First-principles data

compound & space group & system & functional & remark & strain-induced change in total energy [meV/atom] \\
\hline
MgIn2 & I4/mmm & [110] axis strained uniaxially by +4.5% & vdW-DF-cx & doubtful & 3.145 \\